First-principles data

| crystal | case | functional | remark | CN_eff (cation layer 7 from the polarization's positive face) | CN_eff (cation layer 8 from the polarization's positive face) |
|---|---|---|---|---|---|
| Pca2_1 ZrO2 (101) slab in vacuum (8 cation layers) | polar axis ∥ c, 3 (O → NH)/37 Å² on each face, +/− faces defined by as-cut P | r2SCAN+rVV10 | not checked against measurements; the film left that phase as it relaxed, and what it became depends on the search | 6.1 | 5.4 |